DFT results

Task: estimate the ωB97M-V//r2SCAN+rVV10 result for the reaction O-[C4H12NSi]* + Ru(EtCp)2 → O-Ru(EtCp)* + [C4H12NSi]EtCp (Ru(EtCp)2 = bis(ethylcyclopentadienyl)ruthenium) at a full inhibitor layer of bis(dimethylamino)dimethylsilane (bound by SiMe2(NMe2)2 + H* → SiC4H12N* + C2H7N; 2.0 per nm²), less one molecule per cell, on beta-Si3N4 (0001) with 6.0 OH and 6.0 NH groups per nm² (1.50 nm² cell) (remark: not checked against measurements; from a constrained structure, not a true saddle; the slab has a lower form).
Answer: energy of the transition state with respect to the separated reactants 5.12 eV and activation energy from the adsorbed state 6.38 eV